DFT results

| formula | symmetry | case | theory | remark | Voronoi atomic spin population ρ [electrons] |
|---|---|---|---|---|---|
| monoclinic HfO2 | P21/c, No. 14 | Os_Hf, charge -3, spin 1/2, about C1 symmetry, nucleus: Hf with 7 O at 2.05 to 2.21 Å, 3.52 Å from the atom with the most spin, mean of 2 alike | DD-PBE0 on HSE06 geometries | this charge is never the stable one | 0.003 |
| 4H-SiC | P63mc, No. 186 | complex formed by the C self-interstitial and vanadium substituting for Si, 4H polytype, charge 0, spin 1/2, on the quasi-cubic site of Si, about Cs symmetry, nucleus: Si with 4 C at 1.84 to 1.90 Å, 3.13 Å from the atom with the most spin, mean of 2 alike | PBEsol on HSE06 geometries | - | 0.004 |